DFT results

formula, space group, case, method, remark, result
(011) surface of non-polar orthorhombic (Pbcn) Hf0.5Zr0.5O2, -, "bare, lowest termination found", r2SCAN+rVV10, not checked against measurements, surface energy 1.94 J/m²
BCl2(NSi2H6) → BCl(NSi2H6) + Cl (gas phase), -, -, ωB97M-V//ωB97X-D3(BJ), not checked against measurements, BDE at 0 K 5.23 eV
O interstitial in amorphous In-Ga-Zn-O (In:Ga:Zn = 4:2:3), -, "at a site where it rests at charge 0 as a peroxide ion, with O bonded to In at 2.12 Å, In at 2.20 Å, In at 2.55 Å, and O bonded to Zn at 1.94 Å, In at 2.18 Å, Ga at 2.23 Å, Fermi level at the conduction band minimum, against ½O2", HSE06 (relaxed in HSE06), "a learned potential made the glass; not checked against measurements, and a related check on crystals missed; one site in one model", "defect formation energy, q = 0 0.85 eV"
unsupported (001) nanosheet comprising 6 cationic layers of orthorhombic Pca21-Hf0.5Zr0.5O2, -, "polar axis c, Hf and Zr in alternate planes, 1×2 cell, with 2 × (OH⁻ added on the positive face and H⁺ added on the negative face), doped with 1 Sr for Hf and 1 O vacancy per 53 Å² cell, dopants in the outermost cation layer at the polarization's negative face", LDA on r2SCAN+rVV10 geometries, not checked against measurements, "doping reaction energy (reactant: rock-salt SrO, by-product: monoclinic HfO2) -1.633 eV per Sr"
"P42/nmc-phase HfO2 whose cation sites are 12.5% In and whose O sites are 3.12% vacant, the vacancies compensating the dopant", -, "σ = 0, single SQS configuration, Hf28In4O62", HSE06, "not checked against measurements; the tetragonal cell is distorted, and is tetragonal only on average; the cell is held, and may deform if free", orientationally averaged ε∞ 4.38
amorphous form of InGaZnO4, -, "Zn atom (bonded to 4 O; 2.71 Å from the defect) at interstitial H (charge +1; as a hydroxyl; nearest metals In at 2.6 Å, Ga at 2.7 Å, Zn at 2.7 Å, Zn at 2.8 Å and Ga at 3.0 Å)", r2SCAN, "not checked against measurements; a learned potential made the glass; without the cell's charged background, about 0.2 eV higher per unit of positive charge; with the core hole its sign may differ", Zn 1s XPS binding energy shift (initial-state approximation) referenced to the mean of all Zn sites in the defect-free film 0.11 eV; initial-state Zn 1s core-level shift (CLS) from the same atom's binding energy in the pristine structure 0.05 eV
CoH(PF3)3(a) → CoH(PF3)2(a) + PF3(a) at the Si-terminated CoSi2(111) surface, -, -, harmonic transition-state theory on optB88-vdW//rev-vdW-DF2, the same calculation in rev-vdW-DF2 missed its lab check on barriers, "log10 of the forward rate constant in s⁻¹ at 200 °C 5.8; log10 of the forward rate constant in s⁻¹ at 300 °C 7.2; log10 of the forward rate constant in s⁻¹ at 400 °C 8.2; log10 of the reverse rate constant in s⁻¹ at 300 °C, per site at unit coverages 0.8"
beta-trisilicon tetranitride, P63/m, "substitutional platinum on the silicon site, spin state with total moment 1 μB for defect charge -1 and 0 μB for defect charge -2", HSE06, "the spin is unsure; from an extrapolated curve; such barriers missed their lab check, and real ones can be far lower", classical barrier for hole capture at charge state -2 (configuration-coordinate diagram) 1.44 eV
Ru in place of one Al atom 2.3 Å below the Al-terminated θ-CuAl2(001) surface, -, -, rev-vdW-DF2, -, h_Ru above the clean-surface top atomic plane -2.52 Å; Ru displacement from the ideal lattice site 0.43 Å; minimum Ru–Al interatomic distance 2.45 Å; minimum Ru–Cu interatomic distance 2.68 Å; Bader charge on Ru -1.67 e; maximum host-atom displacement Δr_max 0.43 Å
bare Cu(111), -, "H2O adsorbed on a full inhibitor layer of acetylacetone (enol) (bound by Hacac → C5H7O2* + ½ H2; 2.7 per nm²), 1.48 nm² cell", r2SCAN+rVV10, includes a rearrangement of the surface, minimum interatomic distance between O of the adsorbed molecule and Cu of the substrate surface 2.08 Å; minimum interatomic distance between H of the adsorbed molecule and O of the substrate surface 1.61 Å; relative lengthening of the molecule's most elongated O-H bond upon adsorption 4 %; net Bader charge of the adsorbed molecule 0.01 e
GaN (P63mc) with Se on 2.78% of the N sites (1.2×10²¹ cm⁻³), -, "periodic array of neutral dopants, at the undoped r2SCAN lattice, no spin-orbit coupling", r2SCAN, not checked against measurements, calculated band gap of the pristine host 2.327 eV
an isolated pair of neutral Pd and Xe atoms, -, lowest electronic state found, scalar-relativistic r2SCAN, -, energy gap between the two lowest electronic configurations found at 0.9 Å 0.41 eV
"bare α-quartz SiO2(0001), closed by siloxane bridges", -, "band of the antisymmetric Si-O stretch of O bonded to Hf and two Si (the lower in wavenumber of 2 such; one mode per cell) at the reacting site after the step HfCl4 → HfCl3* + Cl*, 1.4 nm² surface cell", PBEsol, such values missed their lab check in r2SCAN+rVV10; the product may have lower forms, harm. freq. 977 cm⁻¹
tetragonal-phase (P4mm) PbZr0.5Ti0.5O3(001) with SrO-terminated SrNbO3(001) top and bottom contacts shorted together, -, "17 cation planes thick, ending in (Zr,Ti)O2, ordered alloy, cubic perovskite SrNbO3 strained to fit the film, abrupt single-domain model, planes counted from the interface that the polarization points away from", r2SCAN+rVV10, not checked against measurements, cation–anion polar displacement along the film normal in cation plane 7 0.33 Å; cation–anion polar displacement along the film normal in cation plane 8 0.44 Å; cation–anion polar displacement along the film normal in cation plane 9 0.32 Å; cation–anion polar displacement along the film normal in cation plane 10 0.44 Å; cation–anion polar displacement along the film normal in cation plane 11 0.32 Å; cation–anion polar displacement along the film normal in cation plane 12 0.43 Å
clean ruthenium (0001) surface, -, "tetrakis(tert-butoxo)hafnium adsorbed on a full inhibitor layer of pyridine (bound by pyridine → pyridine*; 2.5 per nm²), less one molecule per cell,, 10 Pa gas pressure, 1.57 nm² cell", transition-state theory on rev-vdW-DF2//r2SCAN+rVV10, not checked against measurements; with estimated vibrations, "log10 of the equilibrium fractional coverage by the intact molecule at 250 °C, ignoring reactions -10.2"
"bond-cleaving attack of water, assisted by ethylenediamine (en), on the Si–N bond of the Si3N4 cluster model Si(NH2)2(OH)-NHSiH3 in the aqueous phase", -, "3 additional explicit water molecules, 1 M etchant, associative mechanism", ωB97M-V/C-PCM//B3LYP-D4, this method missed its lab check, relative free energy ΔG of the adduct INT3 at 25 °C with the separated reactants as reference 26.5 kJ mol⁻¹; ΔG(isolated reactants → Si–N cleavage TS4) at 25 °C 36.7 kJ mol⁻¹; Gibbs energy ΔG of the post-reactive complex relative to the reactants at infinite separation (25 °C) -15.0 kJ mol⁻¹